According to SevenNet-0 (machine-learned potential), YSc4InN6 (C2/m) (+0.8% biaxial strain in the (001) plane) has a strain energy of 1.760 meV/atom and a mean in-plane stress σ_∥ (positive = tensile) of 2.851 GPa.
According to PBE+D3(BJ), W4SSe7 (Cm, monoclinic) (+1.5% uniaxial strain along [100]) has a calculated minimum vertical band gap of 1.197 eV.